[DFT (r2SCAN)] Ti₃CuAu₂ in No. 129: V/N = 16.0 A^3/atom
[DFT (r2SCAN)] ThVB2 in Pnma: ΔH_f = -0.40 eV atom⁻¹
[a learned potential, on a structure that the potential relaxed and DFT didn't] Hf₁₆Ni₃₁InAl₁₆ in No. 217: V_MLIP (MLIP-relaxed geometry, not DFT-relaxed) = 14.05 A^3/atom, E_f (MLIP energy and geometry, not DFT-relaxed) = -0.604 eV atom⁻¹, ΔE_MLIP vs. competing phases (MLIP-relaxed, not DFT-relaxed) = 41 meV per atom
[DFT (LDA)] Nb2N3 in Pnma, (301) surface: E_surf = 2.16 J/m2
[DFT (r2SCAN)] Mo₃₆N₁₉ in No. 8: V/N = 11.8 A^3/atom
[RPBE] ScCo₂RuB₂(010) surface in No. 65 (remark: on the ScRu side of (010), next to Ru and Sc): E_a(N₂(g) dissociative adsorption, RPBE) = 0.65 eV, dissociation barrier of adsorbed N₂ (RPBE) = 1.84 eV, N₂ dissociation TS energy (RPBE) = 0.65 eV, RPBE energy of N₂ fragments coadsorbed on neighboring sites = -0.33 eV
[hybrid DFT (HSE06)] InGa3As4 in I-42m: calculated band gap E_g = 1.08 eV [experimental value: In0.25Ga0.75As (alloy, F-43m): band gap = 1.18 eV (film, strained on GaAs, optical measurement)]
[DFT (r2SCAN)] Al₃BC₃ in No. 44: magnetization M = 0.00 μ_B/atom
[vdW-DF-cx] Rb₅AgRh₄I₁₈ in No. 156: ΔH_f = -0.64 eV atom⁻¹
[hybrid DFT (HSE06)] ordered Mg₀.₇₅Cd₀.₂₅S in No. 31: calculated direct band gap = 3.93 eV
[r²SCAN+rVV10] MnTa₃Se₆(0001) surface in No. 182: E_surf = 0.67 J/m2
[a learned potential, on a structure that the potential relaxed and DFT didn't] Ni₅Be₄Si₂ in No. 71: V_MLIP (MLIP-relaxed geometry, not DFT-relaxed) = 9.87 A^3/atom, E_f (MLIP energy and geometry, not DFT-relaxed) = -0.432 eV atom⁻¹, ΔE_MLIP vs. competing phases (MLIP-relaxed, not DFT-relaxed) = 39 meV per atom